substrate-free Hf0.5Zr0.5O2 film 6 cation layers thick, cut parallel to the (001) plane of the tetragonal P42/nmc crystal, indexing cell: 3.6 × 3.6 × 5.2 Å, cation order: alternating Hf/Zr planes, surface cell: 2×1, adsorbates: none | HSE06 on r²SCAN+rVV10 geometries (remark: not checked against measurements; it may have no barrier to the lower form; only metastable; the k-mesh can miss a band edge) | ionization energy averaged over both surfaces 8.34 eV | EA (average of both surfaces) 3.15 eV | theoretical bandgap energy (counting any surface states) 5.19 eV
baddeleyite-type hafnia, defect pair of a substitutional Ti impurity at the Hf site and an O self-interstitial, charge -2, on the O site with 3 Hf at 2.04 to 2.14 Å, atom: Hf with 8 O at 2.05 to 2.37 Å, 1.9 Å from the defect | r2SCAN | net Bader charge on Hf in the ground state 2.63 e | Hf Bader charge variation ΔQ with respect to the perfect lattice -0.02 e
wurtzite zinc(II) oxide in P63mc, substitutional Mo impurity at the Zn site, charge state +4, free-carrier scattering neglected, directionally averaged | r²SCAN + T-matrix and Boltzmann transport (remark: this method missed its lab check on dopants that give free carriers; the defect's scattering is probably a little low; the change in the bonds probably reaches beyond the atoms calculated; rough, as a distortion around the defect is nearly unstable) | lattice heat conductivity for 1 × 10¹⁷ defects per cubic centimetre at room temperature 47.8 W m-1 K-1 | lattice thermal conductivity at room temperature for a defect concentration of 1 × 10¹⁸ cm⁻³ 45.6 W m-1 K-1 | κ_lat(300 K) at a defect concentration of 1×10¹⁹ cm⁻³ 35.5 W m-1 K-1 | lattice contribution to the thermal conductivity at room temperature with 1 × 10²⁰ defects per cm³ 17.5 W m-1 K-1 | 300 K lattice thermal conductivity at a defect density of 1E21 cm-3 5.75 W m-1 K-1
bixbyite indium(III) oxide, substitutional Cl impurity at the O site, defect charge of +1 | PBEsol | on-site IFC of Cl (softest axis) 5.3 eV/Å² | on-site force constant of Cl along the intermediate principal axis 6.4 eV/Å² | Cl self-force constant along the stiffest principal axis 16.6 eV/Å²
gas-phase reaction Si(NMe2)3(NEt2) → SiH(NMe2)3 + EtN=CHMe | PBE0-D3(BJ) | imaginary frequency of the transition state (absolute value) 531 1/cm | breaking C-H bond length in the transition state 1.916 angstrom | breaking Si-N bond length in the transition state 1.916 angstrom | dTS(Si-H), forming bond 1.669 angstrom
pristine β-Si3N4(0001), surface Si atom (bonded to 3 N, and to C of the adsorbate; 0.2 Å below the adsorbate-free surface's top heavy atom; one of 3 alike) beside reacted GaMe3 (split into Ga (on N) and 3 × CH3 (on Si)), areal coverage of 0.67 per square nanometer | r²SCAN+rVV10 (remark: the surface is metastable, as it has a lower form; other products may be lower) | min. Si-N bond distance 1.73 angstrom | maximum bond distance r_max(Si–N) 1.78 angstrom | bond length between surface Si and adsorbate C 1.86 angstrom
NH2 adlayer on the Ni/Si-terminated NiSi(010) surface (b < a < c), A = 1.16 nm² | RPBE//rev-vdW-DF2 (remark: not checked against measurements; at best metastable in rev-vdW-DF2; lies above a mixture of thinner and denser layers in rev-vdW-DF2) | ΔEf per adsorbate at 8.7 nm^-2 vs. NH3(g) and H2(g), mean -0.10 eV
alpha-aluminum oxide in R-3c, substitutional vanadium impurity at the Al site, defects with charge -1 and 3 unpaired electrons, no phonon scattering by free carriers, mean over crystal directions | HSE06 (partly with r²SCAN force constants) + T-matrix and Boltzmann transport (remark: the same calculation in r2SCAN missed its lab check on dopants that give free carriers; the defect's scattering is probably a little low; leaves out scattering by the defect's spin or reorientation) | lattice heat conductivity for 1 × 10¹⁷ defects per cubic centimetre at room temperature 37.3 W m-1 K-1 | lattice thermal conductivity at room temperature for a defect concentration of 1 × 10¹⁸ cm⁻³ 37.3 W m-1 K-1 | κ_lat(300 K) at a defect concentration of 1×10¹⁹ cm⁻³ 36.8 W m-1 K-1 | lattice contribution to the thermal conductivity at room temperature with 1 × 10²⁰ defects per cm³ 33.2 W m-1 K-1 | 300 K lattice thermal conductivity at a defect density of 1E21 cm-3 21.8 W m-1 K-1